Computed values

Within HSE, a silicon-for-oxygen substitution (Si_O) in pyrite-type SnO2 (12.5% Si-doped) is found to have a mean distance from the doped site to its 3 nearest neighbours of 2.238 Å and a change in volume per atom of 33.02 %.

Within r²SCAN, a tellurium-for-selenium substitution (Te_Se) (3-fold site) in cubic Sb5Se8 [F-43m] (site fraction 1/32) is found to have a mean distance from the doped site to its 3 nearest neighbours of 2.974 Å.

Within r²SCAN+D3(BJ), a tin-for-selenium substitution (Sn_Se) (site 1 of 2) in beta-SeO2 [Pmc21] (site fraction 1/16) is found to have a mean distance from the doped site to its 3 nearest neighbours of 2.044 Å and a change in volume per atom of 3.891 %.

Within r²SCAN, a tellurium-for-bismuth substitution (Te_Bi) in trigonal RbGaBiH [P3m1] (11.1% Te-doped) (remark: doubtful: the k-mesh, or the interpolation on it, may be too coarse) is found to have a mean distance from the doped site to its 3 nearest neighbours of 2.845 Å.

Within r²SCAN+D3(BJ), a chlorine-for-tellurium substitution (Cl_Te) (site 3 of 3) in monoclinic HfPt2Se3Te3 [Cm] (site fraction 1/12) (remark: doubtful: a label or description may not fit the structure that was computed) is found to have a mean distance from the doped site to its 3 nearest neighbours of 2.764 Å.

Within r²SCAN, a carbon-for-oxygen substitution (C_O) in cubic SrCu7O12 [Im-3] (site fraction 1/24) is found to have a mean distance from the doped site to its 3 nearest neighbours of 1.749 Å and a change in volume per atom of 3.156 %.

A chlorine-for-selenium substitution (Cl_Se) in orthorhombic Rb2Pt3Se4 [Fmmm] (25% Cl-doped) was studied in r²SCAN, where its mean distance from the doped site to its 3 nearest neighbours equals 3.066 Å and its change in volume per atom equals -4.569 %.

Within r²SCAN, Se substituting for As in RbNaPtAs2 [Cmcm] (1 in 16) (remark: doubtful: the result may have an error that comes from the set-up or the analysis) is found to have a mean distance from the doped site to its 3 nearest neighbours of 2.683 Å.